Compound, System, Method, Remark, Energy of reaction with all species adsorbed separately [eV]
the reaction cyclo[CH2CH2CH2CHCH2CH2CHCH]* → cod* + H* on Ru(0001), "cod: 1,5-cyclooctadiene", rev-vdW-DF2, not checked against measurements, -0.33
CH₂N(ads) → CH₂(ads) + N(ads) on the Mo(321) surface, -, r2SCAN+rVV10//rev-vdW-DF2, not checked against measurements, -0.28